Computed values

Compound, Space group, Case, Theory, Result
NbSi2, "P6222, hexagonal", Ni diffusing interstitially, r²SCAN, local magnetic moment on Ni in the transition state 0 μB; saddle-point relaxation volume 14.2 Å^3; shortest Ni–Si separation in the transition-state geometry 2.06 Å; shortest Ni–Nb separation in the transition-state geometry 2.48 Å
B2Hf, "P6/mmm, hexagonal", "one added atom of nickel, on a B site, having kicked out the B atom", r²SCAN, Ni magnetic moment 0 μB; trace of the relaxation volume tensor 20.9 Å^3; shortest Ni-B interatomic distance 1.93 Å